{"compound": "CuCo7", "space_group": "Fm-3m, no. 225", "method": "r2SCAN", "spin polarization near EF [%]": -68.36, "maximum spin magnetic moment on a single atom [μB]": 1.932}